A C atom (bonded to 3 H and C) of intact adsorbed EtCOOH on HfO₂ (amorphous, 6.7 surface OH per nm²) (adsorption density 0.84 nm⁻²) was studied in r²SCAN on r²SCAN+rVV10 geometries (remark: one small patch, and a learned potential made the glass), where its Q_Bader of C (ground state) equals -0.03 e, its Bader charge of C with the core hole (hole charge included) equals -1.12 e and its core-hole-induced increase in the adsorbate's Bader electron count (overestimates CT) equals 0.10.
An inhibitor layer of bis(dimethylamino)dimethylsilane (bound by SiMe2(NMe2)2 → SiC6H17N2* + ½ H2) on clean (111) surface of copper (in-plane cell area 1.48 nm²) was studied in r²SCAN+rVV10 (remark: this method missed its lab check on layers' densities and losses; the full layer is unfavourable at 200 °C and 100 Pa; this layer may not form), where its differential reaction energy per molecule between coverages of 1.3 and 2 nm⁻² equals 0.01 eV and its differential reaction energy per molecule between coverages of 2 and 2.7 nm⁻² equals 0.39 eV.
interstitial O₂ in low-density a-InGaZnO₄ (5.53 g/cm³) (site: beside a void, form at q = 0: triplet O₂, metal bonds: none on the first O, Zn at 2.28 Å on the second O) was studied in HSE06 (relaxed in HSE06) (remark: a learned potential made the glass; not checked against measurements, and a related check on crystals missed; one site in one model), where its effective two-electron correlation energy (U_eff) equals 0.64 eV.
Within r²SCAN+rVV10, the reaction In(Me2amd)2* + F* + H(Me2amd)(g) → In(Me2amd)3* + HF(g) (Me2amd = N,N'-dimethylacetamidinate) at a top In atom (originally bonded to 6 F) on (011̄2) facet of InF₃ (1.17 nm² slab cell) (remark: not checked against measurements; a state may be metastable; crowded by its periodic images) is found to have a ligand-uptake reaction energy of 0.45 eV.
The V_N–Hᵢ pair in beta-silicon nitride (charge -3, spin 1/2, on the N site with 3 Si at a mean 1.74 Å, about Cs symmetry, nucleus: Si with 1 H at 1.57 Å, 3 N at 1.96 to 2.06 Å and 2 Si at 2.38 Å, with the most spin) was studied in HSE06 (remark: the isotropic part lacks core polarization), where its smallest-magnitude principal value of the ²⁹Si hyperfine tensor equals -800 MHz, its intermediate-magnitude principal value of the ²⁹Si hyperfine tensor equals -809 MHz and its largest-magnitude principal value of the ²⁹Si hyperfine tensor equals -829 MHz.
the reaction SiBr2CH3* → CH3* + SiBr2* on Mo(110) was studied in harmonic transition-state theory on optB88-vdW//rev-vdW-DF2 (remark: the same calculation in rev-vdW-DF2 missed its lab check on barriers; the path may rise further; only an estimate, as no saddle converged; further bonds break past the saddle), where its log10 of the forward rate coefficient in s⁻¹ at 200 °C equals 10.8, its log10 of the forward rate coefficient in s⁻¹ at 300 °C equals 11.1, its log10 of the forward rate coefficient in s⁻¹ at 400 °C equals 11.3 and its log₁₀(k_−1/s⁻¹), reverse step, per site with θ = 1 for each reacting adsorbate, T = 300 °C equals 0.0.
Within ωB97M-V//ωB97X-D3(BJ), the gas-phase electron-impact dissociative ionization AlCl(NH₃) + e⁻ → NH₃⁺ + AlCl + 2e⁻ (remark: not checked against measurements) is found to have a thermochemical threshold at 0 K of 10.54 eV.
surface-bound SiF₃CH₃ on (101̄1)-oriented hexagonal MoSi₂ with silicon termination was studied in optB88-vdW//rev-vdW-DF2 (remark: the same calculation in rev-vdW-DF2 missed its lab check), where its Ead (negative = bound) equals -0.40 eV and its formation energy with CH₄(g), SiH₄(g), HF(g) and H₂(g) as reference species equals -4.43 eV.
Ru(cyclo[CH2CHCHCHCHCH])(CO)3 adsorbed on Ru(0001) precovered with 10.1 O per nm² (slab cell with a surface area of 1.59 nm²) was studied in RPBE//rev-vdW-DF2 (remark: the same calculation in rev-vdW-DF2 missed its lab check on clean surfaces; an adsorbed state may be short-lived), where its change in adsorption energy relative to the clean surface (positive = weaker binding) equals 1.99 eV.
Within RPBE, the W vacancy on Si-terminated W5Si3-type W5Si3(110) (most stable of the surface-atom displacements tried in the original surface cell) (remark: the same calculation in r2SCAN missed its lab check on pure metals' adatoms) is found to have a migration barrier along [001] of 2.04 eV and an activation energy for diffusion along [001] (formation + migration), stoichiometric crystal at 300 °C of 3.53 eV.
Within RPBE on r²SCAN+rVV10 geometries, single Ir atom on S-deficient freestanding monolayer 1T-TiS₂, with a closest pair of S atoms removed from the top and bottom surfaces (remark: not checked against measurements; the empty opening is metastable; assumes that the spin changes freely) is found to have an energy barrier for passing through the monolayer from the landing site of 0.91 eV and a through-plane migration barrier across the sheet from the deepest site of 1.17 eV.
Within r²SCAN+rVV10, the CsCl-type NiAl(110) / one sheet of 2H-MoS2 / CsCl-type NiAl(110) junction (stack given bottom to top, 9:12:9 coincidence cells, strain up to 1.7%, sequential in-plane rotations 14° then 14° of the close-packed rows relative to the layer below, sheet referenced to its zigzag rows) (remark: an idealized interface) is found to have a net Bader charge per unit area of the lower NiAl of 2.9 e/nm², a net Bader charge per area of the 2H-MoS2 of -5.7 e/nm² and a net Bader charge per area of the upper NiAl of 2.8 e/nm².
Within r²SCAN+rVV10, the etch step (*O)2SiF2 + HF(g) + HF(g) → (*O)SiF3 + *OH + HF(g) (HF breaking the Si-O back bond, with a second HF as the proton's relay) on amorphous SiO2 with 4.1 F per nm² (at the Si that starts bonded to F at 1.56, F at 1.58, O at 1.60 and O at 1.61 Å, whose 1.61 Å bond breaks, 1.45 nm² cell) (remark: one patch of a glass that a learned potential made; one site of one small amorphous model; the surface is metastable, as it has a lower form) is found to have a lower limit on the imaginary-mode frequency νi at the saddle point of 678 cm-1.
breakdown of RhCl(CO)₂* into RhCl(CO)* and CO* on an Rh(111) surface carrying a preadsorbed Si layer of 9.9 atoms per nm² (slab cell with a surface area of 1.01 nm²) was studied in harmonic transition-state theory on optB88-vdW//rev-vdW-DF2 (remark: the same calculation in rev-vdW-DF2 missed its lab check on clean surfaces' barriers; a pose with a barely broken bond is lower; an adsorbed state may be short-lived; it may split as it lands; may be too fast, as any rise to the separated fragments isn't counted), where its log10 of the forward rate coefficient in s⁻¹ at 200 °C equals 11.9, its log10 of the forward rate coefficient in s⁻¹ at 300 °C equals 12.3 and its log10 of the forward rate coefficient in s⁻¹ at 400 °C equals 12.7.
Within r²SCAN-D4//ωB97X-D3(BJ), the gas-phase dissociative electron attachment e⁻ + AlCl2(OEt) → AlCl2⁻ + OEt (remark: not checked against measurements; a structure keeps a stray imaginary mode) is found to have a thermochemical threshold at 0 K of 2.43 eV.
TiCl4 adsorbed on GaAs(100)-(2×2), ending in As-S pairs (adsorbed without dissociation, 0.78/nm²) was studied in r²SCAN+rVV10, where its shortest Ti-As bond length between adsorbate and surface equals 2.75 Å and its largest change in Ti-Cl bond length on adsorption equals 0.126 Å.
Within optB88-vdW//rev-vdW-DF2, the reaction CH3OH* → CH2OH* + H* on Al-terminated Al3Ta(110) (remark: not checked against measurements) is found to have a reaction energy with each species adsorbed separately of 0.33 eV.
Within HSE06, V_O near the a-HfO₂/a-InGa₃Zn₂O₈ interface (1.7 Å into the amorphous InGa3Zn2O8 from interface 2, total charge +1, reaction: H in the O vacancy → the vacancy + H on a nearby anion) (remark: one path at one site in one model; more than one step, with one saddle converged; not checked against measurements) is found to have an activation energy of the forward reaction of 1.21 eV and a reverse activation energy of 1.56 eV.
Within LAK, Pd₃B (No. 62) (r2SCAN-relaxed structure, c < a < b) is found to have a resistivity–mean free path product for transport along a, constant-λ approximation of 18.2 ×10⁻¹⁶ Ω m², a (ρ₀λ)_b, constant mean free path of 11.4 ×10⁻¹⁶ Ω m², a (ρ₀λ)_c, constant mean free path of 11.5 ×10⁻¹⁶ Ω m² and a ρ×λ figure of merit (constant mean free path, from the isotropic average of the conductivity tensor) of 13.0 ×10⁻¹⁶ Ω m².
Within ωB97X-D3(BJ), gaseous B2(OH)4 (name: tetrahydroxydiboron) is found to have a Hirshfeld charge on each OH group of -0.09 e and a Hirshfeld charge per B atom of 0.18 e.
Within harmonic transition-state theory on r²SCAN+rVV10//rev-vdW-DF2, IrH(PF₃)₃* → Ir(PF₃)₃* + H* on Al/Ir-terminated IrAl(110) (remark: the same calculation in rev-vdW-DF2 missed its lab check on barriers) is found to have a log10 of the forward rate coefficient in s⁻¹ at 200 °C of 12.7, a log10 of the forward rate coefficient in s⁻¹ at 300 °C of 12.8, a log10 of the forward rate coefficient in s⁻¹ at 400 °C of 12.9 and a log₁₀(k_−1/s⁻¹), reverse step, per site with θ = 1 for each reacting adsorbate, T = 300 °C of 10.8.
the gas-phase reaction TiBr4 + H2 → TiHBr3 + HBr was studied in ωB97M-V//PBE0-D3(BJ) (remark: not checked against measurements), where its ΔH‡ (298 K), one step, relative to separated reactants equals 166.0 kJ/mol, its single-step activation free energy from separated reactants at 298 K and 1 bar equals 195 kJ/mol, its single-step activation free energy from separated reactants at 500 K and 1 bar equals 216 kJ/mol and its single-step activation free energy from separated reactants at 700 K and 1 bar equals 238 kJ/mol.
Within r²SCAN molecular dynamics, the recoil ejection of Si from the surface of clean Si(100) surface with the p(2×2) buckled-dimer reconstruction (kick 50° from the outward normal at a random open azimuth to the Si atom, which has 3 Si-Si bonds to the surface and is outermost, 1.18 nm² cell at 0 K, one trajectory after a recoil of 14.27 eV) is found to have an outward normal displacement of Si at t = 8.31 fs of 0.52 Å, an outward normal displacement of Si at t = 17.1 fs of 1.04 Å, an outward normal displacement of Si at t = 26.47 fs of 1.53 Å, an outward normal displacement of Si at t = 37.39 fs of 2.02 Å, an outward normal displacement of Si at t = 50.84 fs of 2.52 Å and an outward normal displacement of Si at t = 69.37 fs of 3.02 Å.
the Cu + Bi system (two neutral atoms in free space) (lowest state identified, atoms colliding head-on, vs. initial relative kinetic energy) was studied in scalar-relativistic PBE0 (remark: not checked against measurements; lacks spin-orbit coupling, which matters here), where its distance of closest approach r0 at E = 1 eV equals 1.923 Å, its distance of closest approach r0 at E = 3 eV equals 1.821 Å, its distance of closest approach r0 at E = 10 eV equals 1.632 Å, its distance of closest approach r0 at E = 30 eV equals 1.412 Å and its distance of closest approach r0 at E = 100 eV equals 1.150 Å.